Computed values

Crystal  Space group  Case  Theory  Remark  Result
Au  Fm-3m  off-center S on Au's site  PBEsol  not checked against measurements  formation energy relative to that of S's most stable site 0.00 eV
CuAl2  I4/mcm  interstitial S  RPBE  not checked against measurements  formation energy relative to that of S's most stable site (extreme Cu-rich limit, where a native defect costs no energy) 0.15 eV; formation energy relative to that of S's most stable site (extreme Al-rich limit, where a native defect costs no energy) 0.00 eV; formation energy relative to that of S's most stable site (chemical potentials midway between their two extremes) 0.00 eV
Mo  Im-3m  S interstitial defect  r2SCAN  not checked against measurements; may not be converged with the cell's size  formation energy relative to that of S's most stable site 2.46 eV
TiSi2  Fddd  S interstitial defect, with a the shortest axis and c the longest  RPBE  not checked against measurements; a host atom left its site as it relaxed  formation energy relative to that of S's most stable site (extreme Ti-rich limit, where a native defect costs no energy) 3.64 eV; formation energy relative to that of S's most stable site (extreme Si-rich limit, where a native defect costs no energy) 1.96 eV; formation energy relative to that of S's most stable site (chemical potentials midway between their two extremes) 2.80 eV
CoSi2  Fm-3m  S substitutional on Si  PBEsol  not checked against measurements  formation energy relative to that of S's most stable site (extreme Co-rich limit, where a native defect costs no energy) 0.00 eV; formation energy relative to that of S's most stable site (extreme Si-rich limit, where a native defect costs no energy) 0.72 eV; formation energy relative to that of S's most stable site (chemical potentials midway between their two extremes) 0.08 eV